Simulation summary

V5Ge3 (I4/mcm) by r2SCAN-L → spin contribution to the V magnetic moment 0.00 μB